Calculated properties

dissociation of adsorbed MoO2Br2 into adsorbed MoO2Br and Br on Al-precovered Mo(321) (5.4 Al atoms per nm²), slab area 1.11 × 10⁻¹⁴ cm² per cell | optB88-vdW//rev-vdW-DF2 (remark: the same calculation in rev-vdW-DF2 missed its lab check on clean surfaces' barriers; the clean surface's value is doubtful) | ΔΔE_TS (covered − clean, each vs. gas phase) 1.13 eV
adsorbate-free Si(001)-(2 × 1), reaction SiHCl3(g) → SiCl3* + H* (dissociative adsorption) at facing atoms of two dimer rows (bare Si and bare Si), simulation box cross-sectional area: 2.36 nm2 | r²SCAN+rVV10 (remark: a bare dimer is flat rather than buckled in some state) | dTS(Si-Si) for the new bond 2.64 angstrom | saddle-point distance R(H···Si) of the bond formed in the reaction 2.47 angstrom | TS bond length of the scissile Si-H bond 1.54 angstrom | lower bound on the imaginary barrier frequency ω‡ 222 cm^-1
monoclinic zirconium oxide, aluminum substitutional on zirconium paired with a scandium substitutional on zirconium (Al_{Zr}–Sc_{Zr}), charge -1, spin 1/2, about C1 symmetry, nucleus: Al with 6 O at 1.86 to 2.05 Å, part of the defect, 2.05 Å from the atom with the most spin | PBEsol on HSE06 geometries (remark: this charge is never the stable one; the isotropic part lacks core polarization) | a_iso(²⁷Al) -19.0 MHz | axial part b of the aluminum-27 hyperfine interaction (A∥ = A_iso + 2b) 0.61 MHz
amorphous indium zinc oxide with an atomic In:Zn ratio of 2:1, In atom (bonded to 5 O; 3.00 Å from the defect) at interstitial H (charge -1; as a hydroxyl; nearest metals Zn at 2.4 Å, In at 2.8 Å, In at 2.9 Å, In at 3.0 Å and In at 3.1 Å) | LAK on r²SCAN geometries (remark: such values missed their lab check, which had only other elements; a learned potential made the glass; metals trap two of the electrons, and in HSE06 such forms are almost never as stable as charge +1) | ¹¹⁵In quadrupolar coupling constant C_Q 377 MHz
4H-carborundum (P63mc), fluorine substitutional on carbon paired with a scandium substitutional on silicon (F_{C}–Sc_{Si}), 4H polytype, charge -1, spin 1/2, on the hexagonal site of Si and the quasi-cubic site of C, about Cs symmetry, nucleus: C with 4 Si at 1.88 to 1.89 Å, 6.36 Å from the atom with the most spin, mean of 2 alike | r²SCAN on HSE06 geometries | atomic spin population (Voronoi partitioning) 0.011 electrons
(111)-stacked superlattice of perovskite-structured SrZrO3 and BaZrO3, 3/1 cation monolayers per period, unstressed, P21 phase, a ≤ b ≤ c in pseudocubic notation | DFT (LDA) (remark: the same calculation in PBEsol on the r2SCAN+rVV10 structure missed its lab check) | electronic dielectric constant along a 4.72 | ε∞ along b 4.75 | ε∞ along c 4.75
reaction Pt(CH3)3(Cp)* → Pt(CH2)(CH3)2(Cp)* + H* on Si-terminated PtSi(011) (axes b < a < c) precovered with 3.8 N(CH3)2 per nm², slab area 1.58 × 10⁻¹⁴ cm² per cell | rev-vdW-DF2 (remark: this method missed its lab check on clean surfaces' barriers; it binds differently on the clean surface) | ΔΔE_TS (covered − clean, each vs. gas phase) 0.86 eV
CHCHCHCHCO* + O* -> CCHCHCHCO* + OH* on Pt (111) | RPBE//rev-vdW-DF2 (remark: not checked against measurements) | reaction energy E_rxn, non-interacting separate adsorbates -0.09 eV
amine-functionalized monoclinic HfO2(001) bearing 3.8 bridging NH2 and 3.8 bridging OH groups per square nanometer, C atom (bonded to H and 2 C; one of 3 alike) of intact adsorbed pyridine, at a coverage of 0.95/nm² | PBEsol ΔSCF on r²SCAN+rVV10 geometries (remark: not checked against measurements; the surface is metastable, as it has a lower form; less sure, as electrons probably drifted into a level that the hole pulls down) | shift in C 1s binding energy relative to C with H and 2 C neighbours in gas-phase pyridine, averaged over 3 such atoms -0.59 eV
gaseous AuCl3, name: gold trichloride | G0W0@ωB97X-D3(BJ)//ωB97X-D3(BJ) (remark: not checked against measurements) | ionization energy of occupied level 1, counted from the highest, degenerate levels grouped 11.1 eV | ionization energy of occupied level 2, counted from the highest, degenerate levels grouped 11.8 eV | ionization energy of occupied level 3, counted from the highest, degenerate levels grouped 12.2 eV | ionization energy of occupied level 4, counted from the highest, degenerate levels grouped 12.5 eV | ionization energy of occupied level 5, counted from the highest, degenerate levels grouped 13.0 eV | ionization energy of occupied level 6, counted from the highest, degenerate levels grouped 13.2 eV
amorphous In-Ga-Zn oxide (In:Ga:Zn = 3:2:1), O atom (bonded to 2 In and 1 Ga; 2.63 Å from the defect) at an O vacancy with one H 6.8 Å away (charge +1; as H on metal; the missing O was bonded to 2 In, 1 Ga and 1 Zn; the metals nearest to the vacant site are Zn at 1.9 Å, In at 1.9 Å, Ga at 2.3 Å, In at 2.5 Å and In at 3.4 Å) | DFT-r2SCAN (remark: not checked against measurements; a learned potential made the glass; includes a lasting rearrangement of the glass; without the cell's charged background, about 0.2 eV higher per unit of positive charge; with the core hole its sign may differ) | initial-state contribution to the O 1s binding energy shift from the average over O atoms in the defect-free film -0.05 eV | initial-state chemical shift of the O 1s XPS binding energy from the same atom's defect-free value 0.15 eV
α-quartz GeO2 (P3121), Hf on Ge's site next to Si on Ge's site, charge +1, spin 1/2, about C1 symmetry | PBEsol on HSE06 geometries (remark: HSE06, which gave the structure, may spread the hole too far) | total spin population on the Ge atoms -0.01 electrons | total spin population on the Hf atoms -0.01 electrons | total spin population on the O atoms 1.03 electrons | total spin population on the Si atoms -0.01 electrons
breakdown of (CH3)2NNH2* into N(CH3)2* and NH2* on an Ru(0001) surface carrying a preadsorbed F layer of 11.8 atoms per nm², slab area 1.02 × 10⁻¹⁴ cm² per cell | r²SCAN+rVV10//rev-vdW-DF2 (remark: the same calculation in rev-vdW-DF2 missed its lab check on clean surfaces' barriers; the barrier may be too high, as the path starts above the reactants' lowest state) | forward activation barrier from the adsorbed reactant 1.48 eV | ΔΔE_TS (covered − clean, each vs. gas phase) 0.82 eV
dissociation of adsorbed RhCl(CO)2 into adsorbed Rh(CO)2 and Cl on B-precovered Rh(211) (10.3 B atoms per nm²), slab area 1.07 × 10⁻¹⁴ cm² per cell | harmonic transition-state theory on RPBE//rev-vdW-DF2 (remark: may be too fast, as any rise to the separated fragments isn't counted) | base-10 logarithm of the reactive sticking coefficient at 300 °C 0.0
MoOI2 on (110)-oriented tetragonal MoSi2 with a mixed Mo/Si terminating layer | rev-vdW-DF2 | zero-point energy change on adsorption (ΔZPE) 0.04 eV | net adsorbate charge (Bader partitioning of the electron density) -1.70 e | ΔΦ upon adsorption (1 adsorbate per 1.25 nm²) 0.31 eV | maximum harmonic vibrational wavenumber of the adsorbate 519 cm^-1
anatase (titania), fluorine substitutional on oxygen paired with a nitrogen substitutional on oxygen (F_{O}–N_{O}), charge +1, spin 1/2, about Cs symmetry, nucleus: N with 3 Ti at 2.00 to 2.05 Å, part of the defect and with the most spin | PBEsol on HSE06 geometries (remark: this charge is never the stable one) | isotropic hyperfine parameter A_iso of ¹⁴N 14.5 MHz | axial part b of the ¹⁴N hyperfine interaction (A∥ = a_iso + 2b) 31.8 MHz | CQ(¹⁴N) 5.38 MHz | atomic spin population (Voronoi partitioning) 0.745 electrons